First-principles data

According to GGA-PBEsol, the band of the scissor of AsH2 bonded to Si (one mode per cell) at the reacting site after the step AsH3(g) → AsH2* + H* (at the two atoms of one dimer (bare Si and bare Sn)) on clean 2×1-reconstructed Si(001) surface (A$_{cell}$ = 2.4 nm²) (remark: not checked against measurements; the product may have lower forms) has an infrared intensity (per cell, field normal to the surface) of 0.1 km/mol. At the rev-vdW-DF2 level, the band of the O-H stretch of weakly hydrogen-bonded OH bonded to Si (one mode per cell) at the reacting site after the step Hf-O-H* + SiMe3(NMe2) → Hf-O-SiMe3* + HNMe2 (earlier: HfCl4 binds at O-H and loses Cl as HCl, then H2O replaces the grafted group's Cl with OH, releasing HCl (three times)) on (101) surface of α-cristobalite SiO$_2$ with 4.9 Q³ silanols/nm² (A$_{cell}$ = 1.6 nm²) (remark: not checked against measurements; another conformer than in r2SCAN+rVV10; the product may have lower forms) shows an infrared intensity (per cell, field normal to the surface) of 14 km/mol. According to rev-vdW-DF2, the band of the O-H stretch of OH bonded to Ga (mixed with the O-H stretch of OH bonded to In and Zr; one mode per cell) at the reacting site after the step O-ZrCl3* + H2O → O-ZrCl2(OH)* + HCl (earlier: ZrCl4 binds at O-H and loses Cl as HCl) on InGaZnO$_4$ (amorphous, surface OH: 6.9 nm⁻²) (A$_{cell}$ = 1.2 nm²) (remark: not checked against measurements; one small patch, and a learned potential made the glass; other bonds also changed, which the equation doesn't show; the product may have lower forms) has an infrared intensity (per cell, field normal to the surface) of 11 km/mol. At the r2SCAN+rVV10 level, the band of the Si-N stretch of NH2 bonded to Hf and Si (the lower in wavenumber of 2 such; one mode per cell) at the reacting site after the step N-H* + HfBr4 → N-HfBr3* + HBr on β-Si$_3$N$_4$(0001) with NH$_2$ and NH coverages of 6.0 and 6.0 nm⁻² (A$_{cell}$ = 1.5 nm²) (remark: not checked against measurements; the product may have lower forms; less sure, as it couples to atoms that were held) shows an infrared intensity (per cell, field normal to the surface) of 4.8 km/mol.